DFT results

1. monoclinic Cd2TeSSe4 (C2/m), 2 + 2 superlattice: revTPSS (remark: doubtful: the k-mesh, or the interpolation on it, may be too coarse) density of states N(E) averaged over approximately EF ± 0.4 eV 0.143 states/eV per atom
2. tetragonal MnCo3 (P4/mmm): MACE-MPA-0 (machine-learned potential) volume per atom 11.5 Å^3/atom
3. tetragonal TaPt2Ni (I4/mmm): SevenNet-0 (machine-learned potential) volume per atom 14.9 Å^3/atom
4. orthorhombic Ba2Ag4Zn2SiGe (Pmn21), 2 + 2 superlattice: PET-OMat-S (machine-learned potential) (remark: doubtful: it relaxed to a cell whose proportions differ from the given one's by over 8%) volume per atom 23.7 Å^3/atom